Computed values

LDA predicts that a (100)-oriented surface of tetragonal TiAu4 in I4/m (9.7 Å film) has a work function of 5.4 eV.
PBEsol gives a (10-10)-oriented surface of hexagonal dimagnesium germanide in P-62m (18.5 Å film) a work function of 3.7 eV.
LDA gives a (100)-oriented surface of orthorhombic HgZnSeTe in Pmn21 (6.4 Å film) an ionization potential of 5.4 eV.
r2SCAN gives a (001)-oriented surface of orthorhombic MoCoNi2 in Cmcm (8.3 Å film) a calculated band gap of 0.0 eV.
r2SCAN gives the (100) surface of CaHOF in Pmn21 (10.6 Å film) an ionization potential of 6.1 eV.
HSE06 predicts that P_{O} (site 3 of 4) in triclinic Li6Nb2O7 in P-1 (7.14% P) has a calculated widest gap near the Fermi level of 1.064 eV and a calculated gap between filled and empty levels of 0.000 eV.
PBEsol gives Sr2AuAl7 in P4mm a density of states within about 0.4 eV of the Fermi level of 0.306 states/eV per atom.
BEEF-vdW gives Ir_{Ga}^{×} (10-fold site) in rhombohedral ScIr2Ga4 in R-3m (49-atom cell) a density of states within about 0.4 eV of the Fermi level of 0.441 states/eV per atom.
HSE06 predicts that Ga substituting for Al in LaNiAl in P21/c (1 in 8) has a density of states within about 0.4 eV of the Fermi level of 0.393 states/eV per atom.
r²SCAN+D3(BJ)-ATM gives a neutral Zn vacancy (site 3 of 6) in CdZn6Se7 in R3m (42-atom cell) a calculated widest gap near the Fermi level of 1.407 eV and a calculated gap between filled and empty levels of 0.000 eV.
r2SCAN predicts that the (110) surface of YZr4Ru5 in P4/mmm (9.2 Å film) has a work function of 4.1 eV.
PBEsol predicts that the (100) surface of Nb6VPt in I4/mmm (4.6 Å film) (remark: doubtful) has a density of states within about 0.2 eV of the Fermi level of 1.315 states/eV per atom.
HSE06 gives Ga_{Al} (site 2 of 2) in monoclinic Al2B3As3Sb2 in C2 (1 in 10) a substitution energy of 0.1 eV.
PET-OMat-S (machine-learned potential) gives As substituting for Si (site 2 of 2) in CaSi3 in I4/mmm (1 in 48) a substitution energy of -0.3 eV.
PBEsol gives a (010) film of Rb2AgNbS4 (about 14 Å thick, with Se for the outermost S) a mean distance to the nearest neighbour of 2.585 Å, a height between the outermost atoms of 12.62 Å and a distance from a replaced site to the nearest atom of the rest of the film of 2.403 Å.
r2SCAN predicts that the (001) surface of Mg5Au6Ga in Immm (20.8 Å film) has a density of states within about 0.2 eV of the Fermi level of 0.259 states/eV per atom.
HISS+SOC predicts that a sheet of triclinic CaSb2F12 in P-1 (1 layer) has a calculated band gap of 8.9 eV.
HSE12s gives cubic Pd3PtCu4 in Im-3m (remark: doubtful: it includes the strain energy of another functional's geometry) an energy of mixing from PdCu and PtCu in the Pm-3m structure of -4.912 meV/atom.
PBEsol+DMFT predicts that the (100) surface of VO2 in P-1 (4.6 Å film) has a largest lasting moment of a d shell in the paramagnet of 0.982 μB and a largest instantaneous moment of a d shell of 1.600 μB.
HSE06+D3 predicts that a sheet of rhombohedral MgAl2Se4 in R-3m (1 layer) has an ionization potential of 5.5 eV.
r2SCAN gives Ta_{Hf} (next to 6 Fe, 6 Hf and 2 Rh) in monoclinic Hf6Fe5Rh in C2/m (1 in 12) a density of states within about 0.4 eV of the Fermi level of 0.520 states/eV per atom, a spin polarisation near the Fermi level of 38.79 %, a net spin moment of the cell of 3.82 μB and a largest spin moment on one atom of 1.093 μB.
r²SCAN+D3(BJ) gives Cl_{S} in trigonal Sn3Ge2S2Se8 in P-3m1 (1 in 6) (remark: doubtful: it includes the strain energy of another functional's geometry) a substitution energy of -0.1 eV.
HSE06 predicts that S_{O} (site 2 of 2) in orthorhombic KSrNb2O6 in Cmmm (1 in 18) has a substitution energy of 4.2 eV.
PBEsol gives monoclinic Ca2AgAu3Si2S8 in P2 (remark: doubtful: the cell and its end members may not have kept one structure) an energy of mixing from CaAu2SiS4 and CaAg2SiS4 in the I222 structure of 7.540 meV/atom.
rVV10 gives Se_{Cl} in monoclinic N5S5Cl in C2/c (1 in 4) a substitution energy of 2.5 eV.
HSE06 gives Cd substituting for Si in C54 TiSi2 in Fddd (6.25% Cd) a density of states within about 0.4 eV of the Fermi level of 0.335 states/eV per atom.
HSE12 predicts that monoclinic La5PbSiO12 in C2 has a calculated band gap of 0.0 eV.
TASK predicts that a (111)-oriented surface of cubic Ba2MgH6 in Fm-3m (9.2 Å film) (remark: doubtful: the result may have an error that comes from the set-up or the analysis) has a calculated band gap of 4.0 eV.
MACE-MPA-0 (machine-learned potential) predicts that cubic HfTiRu6C in F-43m has a volume of 14 Å³/atom.
HSE12s gives a (100)-oriented surface of tetragonal Ti5In2Sb in I4/mmm (6.2 Å film) a calculated band gap of 0.0 eV.
r²SCAN+rVV10 predicts that the (11-20) surface of Nb2Mo3 in R-3m (9.0 Å film) has a calculated band gap of 0.0 eV.
PBEsol predicts that Vac_{Fe}^{×} (site 2 of 3) in orthorhombic Mn2Fe3Ga3 in Pmmm (32-atom cell) (remark: doubtful) has a net spin moment of the cell of 42.32 μB.